{"compound": "amorphous InGaZnO4", "system": "O atom (bonded to 2 In and 2 Zn; 2.77 Å from the defect) at interstitial H (charge -1; as H on metal; nearest metals Zn at 1.6 Å, Ga at 1.9 Å, Zn at 2.7 Å, Zn at 3.0 Å and Zn at 3.6 Å)", "method": "LAK on r2SCAN geometries", "remark": "such values missed their lab check; a learned potential made the glass; usually not the lowest form at this charge", "¹⁷O QCC (C_Q) [MHz]": -2.30}